DFT results

Compound; Symmetry; System; lab value; Method; Remark; Result
Sc₃Sb₂Se; Immm, no. 71; -3.6% uniaxial strain along [100], other dimensions held; -; HSE; without LO-TO splitting; highest phonon wavenumber at q = 0 (without LO–TO splitting) 265 cm⁻¹
hafnium lead carbide MAX phase; -; -0.75% biaxial strain in the (0001) plane; -; r²SCAN; -; V/N 17.8 A^3/atom
Sr₃BaTe₄; P4/mmm, no. 123; -; -; rev-vdW-DF2; -; incompressibility 36 GPa
AsS2; C2; -; -; HSE06+D3(BJ); -; calculated minimum vertical band gap 2.748 eV
Ga₂MgSc₃; P4/mmm, no. 123; on the lattice of Sc3ZnGa2; -; GAM; -; DOS within ~0.2 eV of E_F 0.603 states/eV per atom
ZnBe₃SeTe₃; Pm, no. 6; -1% biaxial strain in the (100) plane; -; PET-OMAD-S (machine-learned potential); -; lowest Γ-point phonon frequency excluding acoustic modes (imaginary reported as negative) 53.06 cm⁻¹
L12 PtMn₃; Pm3̄m, no. 221; -; ordered moment = 3 μB (cubic, for Mn, 77 K); mBEEF; -; "DOS within ~0.2 eV of E_F 0.779 states/eV per atom; Fermi velocity averaged over the Fermi surface 2.975 10⁵ m/s; degree of spin polarisation around E_F -71.39 %; maximum local spin moment 4.027 Bohr magnetons"
Al₂ZnHf₃; P4/mmm, no. 123; -; -; AM05; -; formation energy from the elements -0.30 eV/atom